LiCaPdF6 in P42nm was studied in r2SCAN meta-GGA, where its VBM offset between the two spin channels equals 1.00 eV and its width of the fully spin-polarized energy window above the CBM equals 0.55 eV.
Within r²SCAN+U, Fr2KPuBr6 in Fm-3m is found to have a VBM offset between the two spin channels of 1.19 eV and a width of the fully spin-polarized energy window above the CBM of 1.59 eV.
TlMgVBr6 in C2 was studied in r²SCAN+U+rVV10, where its VBM offset between the two spin channels equals 0.01 eV and its width of the fully spin-polarized energy window above the CBM equals 1.27 eV.
Within r²SCAN+U+rVV10, TiBr3 in P-1 is found to have a VBM offset between the two spin channels of 0.98 eV and a width of the fully spin-polarized energy window above the CBM of 0.60 eV.
Within r²SCAN+rVV10, C12H12NaO12Yb in C2221 is found to have a VBM offset between the two spin channels of 0.00 eV and a width of the fully spin-polarized energy window above the CBM of 2.43 eV.
Within r²SCAN+rVV10, Tl2UNpS6 in P21/c is found to have a VBM offset between the two spin channels of 0.18 eV and a width of the fully spin-polarized energy window above the CBM of 0.09 eV.
Within r2SCAN meta-GGA, LiCe2AgO2Te2 in P-4m2 is found to have a VBM offset between the two spin channels of 0.92 eV and a width of the fully spin-polarized energy window above the CBM of 0.60 eV.
ZnV3O7 in Pnma was studied in r²SCAN+U, where its VBM offset between the two spin channels equals 1.88 eV and its width of the fully spin-polarized energy window above the CBM equals 0.58 eV.
Within r²SCAN+U, MnTi3V2(PO4)6 in R3 is found to have a VBM offset between the two spin channels of 0.34 eV and a width of the fully spin-polarized energy window above the CBM of 0.13 eV.
Within r²SCAN+U, Rb2UCl5 in Pnma is found to have a VBM offset between the two spin channels of 2.98 eV and a width of the fully spin-polarized energy window above the CBM of 0.64 eV.
CeCoH6 in R-3m was studied in r2SCAN meta-GGA, where its VBM offset between the two spin channels equals 1.64 eV and its width of the fully spin-polarized energy window above the CBM equals 0.09 eV.
Within r2SCAN meta-GGA, LiScPaS4 in Imma is found to have a VBM offset between the two spin channels of 2.21 eV and a width of the fully spin-polarized energy window above the CBM of 0.15 eV.
Within r2SCAN meta-GGA, Na8AmSi6O18 in R-3m is found to have a VBM offset between the two spin channels of 0.98 eV and a width of the fully spin-polarized energy window above the CBM of 1.89 eV.
Within r²SCAN+U, Rb2ZnPu3O12 in P-1 is found to have a VBM offset between the two spin channels of 0.37 eV and a width of the fully spin-polarized energy window above the CBM of 0.13 eV.
Within r²SCAN+U, Gd2MnSbO7 in Imma is found to have a VBM offset between the two spin channels of 1.74 eV and a width of the fully spin-polarized energy window above the CBM of 1.97 eV.
Mn7SbO8(AsO4) in Imma was studied in r²SCAN+U, where its VBM offset between the two spin channels equals 0.11 eV and its width of the fully spin-polarized energy window above the CBM equals 0.04 eV.
Na2AcPuTe4 in P2/m was studied in r²SCAN+rVV10, where its VBM offset between the two spin channels equals 0.59 eV and its width of the fully spin-polarized energy window above the CBM equals 1.05 eV.
Within r²SCAN+U, RbNp(PO4)2 in C2/m is found to have a VBM offset between the two spin channels of 0.05 eV and a width of the fully spin-polarized energy window above the CBM of 0.77 eV.
Cu3MnO6 in P21/c was studied in r²SCAN+U, where its VBM offset between the two spin channels equals 0.06 eV and its width of the fully spin-polarized energy window above the CBM equals 2.68 eV.
Sr3Cu3(PO4)4 in P21/c was studied in r²SCAN+U, where its VBM offset between the two spin channels equals 0.13 eV and its width of the fully spin-polarized energy window above the CBM equals 0.06 eV.
Within r²SCAN+rVV10, C14H14CuN2O6 in P-1 is found to have a VBM offset between the two spin channels of 0.38 eV and a width of the fully spin-polarized energy window above the CBM of 0.94 eV.
Within r²SCAN+U, Rb2KUCl6 in C2/m is found to have a VBM offset between the two spin channels of 3.44 eV and a width of the fully spin-polarized energy window above the CBM of 0.08 eV.
Nb2F13 in P-1 was studied in r²SCAN+rVV10, where its VBM offset between the two spin channels equals 0.00 eV and its width of the fully spin-polarized energy window above the CBM equals 3.39 eV.
CeIn2GaCl6 in P21/c was studied in r²SCAN+U, where its VBM offset between the two spin channels equals 0.68 eV and its width of the fully spin-polarized energy window above the CBM equals 0.72 eV.